First-principles data

When the aqueous conversion of [Ca(HO2)(H2O)6]⁺ (distorted dodecahedral, singlet, ligand bound by 1 O and 1 OH, protonated at coordinated O) to [Ca(HO2)(H2O)5]⁺ (pentagonal bipyramidal, singlet, ligand bound by 1 O and 1 OH, protonated at coordinated O) (balanced by liquid water; ligand, in any protonation state: peroxide) is calculated with LC-ωPBE-D3(BJ)/SMD//B3LYP-D4 with no outer waters (remark: not checked against measurements), the standard Gibbs energy change at 25 °C is -10.8 kJ/mol.